{"formula": "LiZn(CO3)(OH)", "sg": "Pmn21, no. 31", "xc": "r2SCAN shifted to the HSE06 gap", "na(589 nm)": 1.50, "b-axis refractive index at 589 nm": 1.64, "real part of the refractive index for E ∥ c at 589 nm": 1.62}
{"formula": "MnFe3Nb8O24", "sg": "P1, no. 1", "xc": "r2SCAN+U shifted to the HSE06 gap", "b-axis refractive index at 589 nm": 2.35, "principal refractive index at 589 nm (axis close to the bc-plane normal)": 2.46, "n(589 nm) at 5° from c": 2.49}
{"formula": "CrSiSe3", "sg": "R-3", "xc": "r2SCAN+rVV10 shifted to the HSE06 gap", "refractive index at 589 nm (E ⊥ c)": 3.53, "real part of the refractive index for E ∥ c at 589 nm": 3.00}
{"formula": "Rb5TaTl2As4", "sg": "Pnma, no. 62", "xc": "r2SCAN+rVV10 shifted to the HSE06 gap", "na(589 nm)": 3.15, "b-axis refractive index at 589 nm": 3.72, "real part of the refractive index for E ∥ c at 589 nm": 3.50}
{"formula": "SrTaO2N", "sg": "Pmn21", "xc": "r2SCAN shifted to the HSE06 gap", "na(589 nm)": 2.26, "b-axis refractive index at 589 nm": 2.54, "real part of the refractive index for E ∥ c at 589 nm": 2.89}
{"formula": "C14H12F2MnO6", "sg": "P21/c, no. 14", "xc": "r2SCAN+rVV10 shifted to the HSE06 gap", "n(589 nm) at 22° from c": 1.52, "b-axis refractive index at 589 nm": 1.82, "refractive index at 589 nm in a direction 28° from the a axis": 1.90}
{"formula": "Mg10TiSnO8(BO3)4", "sg": "C2/m, no. 12", "xc": "r2SCAN shifted to the HSE06 gap", "n(589 nm) at 24° from c": 1.73, "b-axis refractive index at 589 nm": 1.76, "refractive index at 589 nm in a direction 13° from the a axis": 1.78}
{"formula": "Ta3TeI3Br4", "sg": "P3m1, no. 156", "xc": "r2SCAN+rVV10 shifted to the HSE06 gap", "refractive index at 589 nm (E ⊥ c)": 2.81, "real part of the refractive index for E ∥ c at 589 nm": 3.04}